Computed values

At the DFT (r2SCAN) level, the nickel rhodium germanide Ni15RhGe4 [P4/mmm] shows a states at the Fermi level of 0.68 per eV per atom. At the DFT (r2SCAN) level, the Y-Al compound Y4Al3 [P6/mmm] shows a states at the Fermi level of 0.71 per eV per atom. At the DFT (r2SCAN) level, PdSb [P21/m] shows a states at the Fermi level of 0.47 per eV per atom. At the DFT (r2SCAN) level, the Y-Ag-Zn-Ga compound Y2AgZn3Ga4 [P-4m2] shows a states at the Fermi level of 0.32 per eV per atom. According to DFT (r2SCAN), the barium gold indium germanide Ba2Au3In4Ge [P-4m2] has a states at the Fermi level of 0.54 per eV per atom. According to DFT (r2SCAN), Y3RuPt2In2Sn [Amm2] has a states at the Fermi level of 0.62 per eV per atom. According to DFT (r2SCAN), the Ba-Sr-In compound BaSr8In2 [C2/m] has a states at the Fermi level of 0.71 per eV per atom. At the DFT (r2SCAN) level, Y3Pt2Zn4 [C2/m] shows a states at the Fermi level of 0.61 per eV per atom. According to DFT (r2SCAN), the hafnium zirconium tantalum nitride Hf2ZrTaN [P4/mmm] has a states at the Fermi level of 0.53 per eV per atom. At the DFT (r2SCAN) level, the La-Pt-Zn compound La5PtZn2 [Pbam] shows a states at the Fermi level of 0.90 per eV per atom. According to DFT (r2SCAN), Rh5Zn6 [Immm] has a states at the Fermi level of 0.51 per eV per atom. According to DFT (r2SCAN), the rhodium zinc germanide Rh3Zn2Ge2 [R-3m] has a states at the Fermi level of 0.47 per eV per atom. According to DFT (r2SCAN), La2CP [P1] has a states at the Fermi level of 0.36 per eV per atom. At the r²SCAN+rVV10 level, Y4BiTe2Se [P2/m] shows a states at the Fermi level of 0.43 per eV per atom. According to DFT (r2SCAN), the Y-Sc-Cu compound Y2Sc3Cu2 [C2/m] has a states at the Fermi level of 0.69 per eV per atom. At the DFT (r2SCAN) level, pyrite-type osmium ditelluride shows a states at the Fermi level of 0.015 per eV per atom.